Calculated properties

Calculations on MoCr3C2N2 in Fmm2 with r²SCAN (remark: the magnetic order is undecided) yield a largest atomic moment of 0.91 μB, a magnetisation of 0.00 T and a size of the spin polarisation at Fermi level of 0.00 %.
Calculations on trigonal Pb7LaGdTh7Cl48 in P3 with r2SCAN+rVV10 (remark: the magnetic order is undecided) yield a largest atomic moment of 6.95 μB, a magnetisation of 0.04 T and a lead of parallel spins over the best other order of 0.0 meV per magnetic atom.
Calculations on monoclinic Ni7PtGa16S32 in Cm with r2SCAN+rVV10 (remark: the magnetic order is undecided) yield a largest atomic moment of 1.42 μB, a magnetisation of 0.13 T and a lead of parallel spins over the best other order of 0.0 meV per magnetic atom.
Calculations on Ni3Sb in Cmcm with r²SCAN yield a largest atomic moment of 0.44 μB, a magnetisation of 0.04 T and a size of the spin polarisation at Fermi level of 27 %.
Calculations on hexagonal Ca5V3O13 in P6_3/m with r2SCANh yield a largest atomic moment of 0.89 μB, a magnetisation of 0.00 T and a lead of parallel spins over the best other order of -12 meV per magnetic atom.
Calculations on tetragonal iron(III) tantalate in I4_1md with r2SCANh yield a largest atomic moment of 4.00 μB, a magnetisation of 0.00 T and a lead of parallel spins over the best other order of -95 meV per magnetic atom. Experimentally, FeTaO4 (P42/mnm) has an ordered moment of 2.96 μB (for Fe, 77 K).
Calculations on MgCoPt2 in P4/mmm with r²SCAN yield a largest atomic moment of 2.18 μB, a magnetisation of 0.00 T, a size of the spin polarisation at Fermi level of 0.00 % and a lead of parallel spins over the best other order of -93 meV per magnetic atom.
With r2SCAN+rVV10, we obtain for monoclinic NaGdGe30Te24Se8 in Cm (remark: the magnetic order is undecided) a largest atomic moment of 7.01 μB, a magnetisation of 0.05 T and a lead of parallel spins over the best other order of 0.0 meV per magnetic atom.
Calculations on tetragonal Fe3Rh in P4/nmm with r²SCAN (remark: the magnetic order is undecided) yield a largest atomic moment of 3.12 μB, a magnetisation of 2.18 T, a size of the spin polarisation at Fermi level of 53 % and a lead of parallel spins over the best other order of 2 meV per magnetic atom. When Fe0.75Rh0.25 (alloy) is measured, the saturation moment per atom is 2.39 μB (0 K).
With r²SCAN, we obtain for tetragonal MnCu3As2 in P4/nmm a largest atomic moment of 3.92 μB, a magnetisation of 0.00 T, a size of the spin polarisation at Fermi level of 0.00 % and a lead of parallel spins over the best other order of -96.6 meV per magnetic atom.
Calculations on HfMoCo2Si2 in Cmc21 with r2SCAN+rVV10 (remark: the magnetic order is undecided) yield a largest atomic moment of 0.27 μB, a magnetisation of 0.00 T, a size of the spin polarisation at Fermi level of 0.00 % and a lead of parallel spins over the best other order of 0.0 meV per magnetic atom.
With r²SCAN, we obtain for ZrMn3SnB in P6/mmm (remark: the magnetic order is undecided) a largest atomic moment of 2.45 μB, a magnetisation of 0.00 T, a size of the spin polarisation at Fermi level of 0.00 % and a lead of parallel spins over the best other order of -2 meV per magnetic atom.